First-principles data

- Ba4Ir2AlGa (space group Pm): BLYP (remark: doubtful: it includes the strain energy of another functional's geometry) enthalpy of mixing ΔH_mix from the R3m end members Ba2IrAl and Ba2IrGa -1.927 meV atom⁻¹